DFT results

Calculations on CuPtLaGe₂ (P4/nmm, no. 129) with DFT (r2SCAN) yield an average volume per atom of 19 Å3/atom.